Computed values

nitrogen-containing 70° asymmetric GB with boundary planes (10 -6 -4 1) and (8 -6 -2 -9) in hcp ruthenium, lowest arrangement found, 1.99 solute atoms per nm² / DFT (PBEsol) (remark: not checked against measurements; a lower structure may exist) / segregation energy from its most stable site in bulk Ru (negative if bound) (mean per solute atom): -2.06 eV